Computed values

intermetallic La3Rh2In3 in C2/m, (010) slab, d_slab = 4.8 Å by PET-OMAD-S (machine-learned potential) => specific surface energy 1.01 J m-2
intermetallic Pt3AgCu8, (001) surface slab, parent-cubic {111} orientation, thickness of about 13 Å, with replacement of the outermost copper by cobalt by r2SCAN meta-GGA (remark: doubtful) => spin polarization P close to the Fermi level -26.56 %